DFT-r2SCAN gives BaPtZn2 in R3m a nearest neighbours (Pt–Zn) of 2.57 Å, a nearest neighbours (Zn–Zn) of 2.64 Å and a nearest neighbours (Ba–Zn) of 3.17 Å.
DFT-r2SCAN gives orthorhombic ZnSrOSe in P2₁2₁2₁, no. 19 a nearest neighbours (Zn–O) of 1.94 Å, a nearest neighbours (Sr–O) of 2.44 Å and a nearest neighbours (Zn–Se) of 2.46 Å.